Computed values

Silicon incorporated on the antimony sublattice (Si$_\text{Sb}$) in zinc blende aluminium antimonide (q = -1) was studied in HSE06, where its interatomic separation r(Si-Al) for the 4 Al atoms closest to Si equals 2.46 angstrom and its harmonic silicon–aluminum stretch constant for the 4 closest aluminum atoms equals 6.2 eV/Å².
Within PBEsol on HSE06 geometries, a defect pair of a carbon-site vacancy and a silicon-site vacancy (V$_\text{C}$–V$_\text{Si}$) in 4H-carborundum (4H polytype, charge 0, spin 1, on the hexagonal site of Si and the quasi-cubic site of C, about Cs symmetry, nucleus: Si with 4 C at 1.83 to 1.90 Å, 1.83 Å from the atom with the most spin) (remark: the ground state is unsure) is found to have a N↑ − N↓ in the atom's Voronoi cell of 0.019 electrons.
Within r2SCAN, an O atom (bonded to 3 In and 1 Zn; 3.36 Å from the defect) at an O vacancy (charge +2; the missing O was bonded to 1 In and 3 Zn; nearest metals Zn at 2.0 Å, In at 2.3 Å, Zn at 2.4 Å, Zn at 2.5 Å and In at 3.6 Å) in a-InGaZnO (In:Ga:Zn = 5:1:6) (remark: not checked against measurements; a learned potential made the glass; without the cell's charged background, about 0.2 eV higher per unit of positive charge; with the core hole its sign may differ) is found to have an O 1s BE shift (initial state only) vs. mean O BE of the defect-free film of 0.36 eV and a ΔE$_{B}$(O 1s, initial state) with respect to the same site in the defect-free cell of 0.22 eV.
the reaction CuCl* → Cu* + Cl* on Al-terminated θ-CuAl2(001) precovered with 3.4 CH3CH(CH2)CH3 per nm² (simulation cell of 1.46 nm² in the surface plane) was studied in rev-vdW-DF2 (remark: this method missed its lab check on clean surfaces' barriers; the surface itself rearranges; the layer rearranges into a higher form than its reference, and a lower one may exist; no saddle, as the path falls straight to the products), where its ΔE$_{max}$ of the proposed path vs. adsorbed reactant equals 0.18 eV, its ΔE from the separately adsorbed products to the top of the proposed path equals 0.82 eV and its E$_{a}$,app along the proposed path (gas-phase reactant as reference) equals -3.10 eV.
Bis(cyclopentadienyl)cobalt adsorbed on a full inhibitor layer of aniline (bound by aniline → C6H6N* + ½ H2; 2.0 per nm²), less one molecule per cell, on bare Co(0001) slab (lateral cell area: 1.47 nm²) was studied in transition-state theory on r2SCAN+rVV10 (remark: not checked against measurements; with estimated vibrations), where its k$_{B}$ T² d ln k$_{des}$/dT for molecular desorption at 250 °C equals 0.91 eV, its log₁₀ of the Arrhenius prefactor for desorption of the intact molecule, in s⁻¹, at 250 °C equals 16.5, its log10 of the molecular desorption rate constant in s⁻¹ at 150 °C equals 5.6, its log10 of the molecular desorption rate constant in s⁻¹ at 250 °C equals 7.7 and its log10 of the molecular desorption rate constant in s⁻¹ at 350 °C equals 9.1.
Within ωB97X-D3(BJ), gaseous CHBr2⁺ (singlet, cation of: dibromomethyl radical) is found to have a vibrational wavenumber in the harmonic approximation (mode 1 out of 6, lowest first) of 221 cm⁻¹, a vibrational wavenumber in the harmonic approximation (mode 2 out of 6, lowest first) of 704 cm⁻¹, a vibrational wavenumber in the harmonic approximation (mode 3 out of 6, lowest first) of 850 cm⁻¹, a vibrational wavenumber in the harmonic approximation (mode 4 out of 6, lowest first) of 950 cm⁻¹, a vibrational wavenumber in the harmonic approximation (mode 5 out of 6, lowest first) of 1287 cm⁻¹ and a vibrational wavenumber in the harmonic approximation (mode 6 out of 6, lowest first) of 3192 cm⁻¹.
(Ga, Nb):ZrO$_{2}$, antipolar orthorhombic Pbca, Ga/(all cations) = 3.12%, Nb/(all cations) = 3.12% (zero stress, one Zr$_{30}$GaNbO$_{64}$ special quasirandom structure (SQS)) was studied in HSE06 on r2SCAN+rVV10 geometries (remark: not checked against measurements), where its highest occupied electronic level measured from that of the polar Pca2_1 structure, with energies lined up at the anions equals -0.09 eV and its ΔE$_{CBM}$ vs polar Pca21 phase (anion alignment) equals -0.02 eV.
a 4-atom Pt cluster on Ru(0001), with a quarter layer of O in hcp hollows (2×2) (lowest heaped or upright form) was studied in r2SCAN+rVV10 (remark: the slab's magnetism may be an artefact), where its minimum Pt–Pt distance within the cluster equals 2.57 angstrom, its shortest distance to a surface Ru atom equals 2.58 angstrom, its Q$_{Bader}$ of the cluster equals -0.54 e, its m$_{s}$ of the cluster (Hirshfeld, net) equals 0.0 μB and its binding energy of the cluster to the surface, relative to the free cluster in the same frozen geometry (positive if bound) equals 9.50 eV.
Within PBEsol, rock-salt MgO with 4 Be for Mg in 16 formula units (one quasi-random cell, (001) film at -1% biaxial strain, space group P1, pseudocubic axes a ≤ b) (remark: the same calculation in r2SCAN+rVV10 missed its lab check; r2SCAN+rVV10 missed a lab check of how strain shifts anatase's soft mode) is found to have a wavenumber of the soft transverse optical phonon polarised along a of 381 cm⁻¹, a soft-mode frequency along the b axis of 388 cm⁻¹, a soft-mode frequency (E ∥ c) of 390 cm⁻¹, a soft-mode fraction of the ionic dielectric constant along a of 0.10, a soft-mode fraction of the ionic dielectric constant along b of 0.10 and a soft-mode fraction of the ionic dielectric constant along c of 0.07.
Zinc incorporated on the gallium sublattice (Zn$_\text{Ga}$) in wurtzite gallium mononitride (space group #186) (charge state -1, free-carrier scattering neglected, defect concentration 1 × 10²⁰ cm⁻³, directionally averaged) was studied in PBEsol (partly with r2SCAN force constants) + T-matrix and Boltzmann transport (remark: the same calculation in r2SCAN missed its lab check on dopants that give free carriers), where its κ$_{lat}$ at room temperature with the defects modeled as pure mass disorder equals 223 W/(m·K).
Within r2SCAN ΔSCF, a Zn atom (neighbours O at 1.93, 1.97, 1.98 and 2.00 Å; nearest metal Ga at 2.68 Å) in amorphous In-Ga-Zn oxide (In:Ga:Zn = 1:3:2) (defect-free, quenched sample 7) (remark: not checked against measurements; a learned potential made the glass) is found to have a Zn 2p binding energy relative to the average for zinc in the defect-free film of -0.26 eV.
Within r2SCAN+rVV10, the reaction H* + H* → H2(g) (recombinative desorption) at neighbouring atoms of two dimers in one row (Si-H and Si-H) on H-covered Si(001)-(2×1) having one Ge atom as the nearest non-bonded neighbour of the reaction site among equivalent top-layer sites (2.36 nm² slab cell) (remark: not checked against measurements) is found to have a reaction energy ΔE$_{r}$ to the isolated products of 2.31 eV, a reaction energy to the adsorbed products, before desorption of 2.27 eV and a desorption energy of the gaseous product of 0.04 eV.